With DFT-r2SCAN, we obtain for B at the (10-11)[1-210] symmetric tilt grain boundary in hcp Ru (substituting on the most compressed Ru site, one solute atom per 0.66 nm²) (remark: this method missed its lab check) an E$_{seg}$ relative to an interstitial site in bulk Ru (negative if bound) of -0.14 eV.